tetragonal Pd₂CuIn (P4/mmm, #123)
functional: PET-OMat-S (machine-learned potential)
volume per atom: 15.7 A^3/atom

cubic BeZn₃Se₄ (P4̄3m, #215)
functional: DFT-r2SCAN
volume per atom: 21.3 A^3/atom

trigonal Pb₃Cl₄Br₂ (P3̄m1, #164)
functional: r2SCAN+rVV10
volume per atom: 29.7 A^3/atom

RuAsS (P21)
functional: PET-OMat-S (machine-learned potential)
volume per atom: 16.6 A^3/atom